Calculated properties

formula, symmetry, functional, shear modulus (VRH average) [GPa], Young's modulus (Voigt–Reuss–Hill average) [GPa], highest Gamma-point phonon wavenumber of the calculated cell [cm-1], Poisson's ratio (Hill), longitudinal wave velocity of the polycrystalline aggregate [km/s], polycrystalline shear wave velocity [km/s]
Ca4Zr4S7O5, P1, SevenNet-l3i5 (machine-learned potential), 26.37, 69.16, 708.4, 0.311, 5.253, 2.748